Computed values

With GGA-PBEsol, we obtain for Li2SnBr4Cl2 in I4/mmm, #139 a volume of 28.2 Å³ per atom.
With revTPSS, we obtain for sodium magnesium antimonide (NaMgSb) in P4/nmm, #129 a computed band gap of 1.10 eV.
With PET-OMAD-S+D3(BJ) (machine-learned potential), we obtain for ZrTiN2Cl2 in Pmm2, #25 an E_form of -1.78 eV/atom.
Calculations on Fe5Pt2Ni3 intermetallic in P4/mmm, #123 with PET-OMat-S (machine-learned potential) yield a modulus of rigidity (Hill average) of 97.60 GPa, a Young's modulus (Voigt–Reuss–Hill average) of 247.9 GPa, a C11 of 353.9 GPa, a C12 of 47.87 GPa, a C13 of 136.5 GPa and a C33 of 265.5 GPa.
Calculations on indium iron oxide (InFe3O6) in R3, #146 with SevenNet-l3i5 (machine-learned potential) yield a K_0 of 175 GPa.
With SevenNet-0 (machine-learned potential), we obtain for Mg2SnGeO6 in R3, #146 (under 8 GPa) (remark: without LO-TO splitting) a highest optical phonon frequency at Γ of 666 cm⁻¹.
Calculations on yttrium lutetium gallium nitride (Y2Lu5GaN8) in P4/mmm, #123 with r²SCAN yield an E_form of -1.74 eV/atom.
Calculations on CuAu2TeS3I in Cm, #8 with PBE0 yield a computed band gap of 1.74 eV.